DFT results

Si(110) surface with each topmost Si atom bonded to one H atom, etch step (*Si)(*SiH)SiF2 + HF(g) + HF(g) → (*SiH)SiF3 + *SiH + HF(g) (HF breaking the Si-Si back bond, with a second HF as the proton's relay; once the site has reacted with 1 HF), supercell cross-section 1.25 nm² by transition-state theory on HSE06-D3(BJ)//r2SCAN+rVV10 with a ωB97M-V cluster correction (remark: r2SCAN+rVV10 missed its lab check on barriers; a higher saddle may lie on the way) => log10 of the rate constant of crossing the barrier in s⁻¹ (from the adsorbed state, 25 °C) -12.1, log10 of the rate constant of crossing the barrier in s⁻¹ (from the adsorbed state, 250 °C) -1.6, log10 of the rate constant of crossing the barrier in s⁻¹ (from the adsorbed state, 600 °C) 4.0
α-quartz SiO2(10-10) with 7.6 vicinal silanols per nm², etch step (*O)3SiF + HF(g) + H2O(g) → (*O)2SiF2 + *OH + H2O(g) (HF breaking the Si-O back bond, with H2O as the proton's relay), 1.31 nm^2 surface supercell by transition-state theory on RPBE//r2SCAN+rVV10 (remark: r2SCAN+rVV10 missed its lab check on barriers; a higher saddle may lie on the way; a lower path may exist; the reference surface relaxed to a lower form) => log10 of the rate constant of crossing the barrier in s⁻¹ (from the adsorbed state, 25 °C) -29.1, log10 of the rate constant of crossing the barrier in s⁻¹ (from the adsorbed state, 250 °C) -11.8, log10 of the rate constant of crossing the barrier in s⁻¹ (from the adsorbed state, 600 °C) -2.7
otherwise H-passivated Si(110) surface, reaction SiH2CH3* → SiH* + CH4(g) (elimination from an adsorbed fragment; the group's CH3 leaves with one of its own H atoms) at two bonded surface atoms (Ge-SiH2CH3 and Ge-H), periodic surface cell, 1.25 nm² by transition-state theory on r2SCAN+rVV10 (remark: not checked against measurements) => log10 of the rate constant of crossing the barrier in s⁻¹ (from the start of the path, 400 °C) -6.9, log10 of the rate constant of crossing the barrier in s⁻¹ (from the start of the path, 600 °C) -2.2, log10 of the rate constant of crossing the barrier in s⁻¹ (from the start of the path, 800 °C) 0.8, log10 of the rate constant of crossing the barrier in s⁻¹ (from the start of the path, 1000 °C) 2.8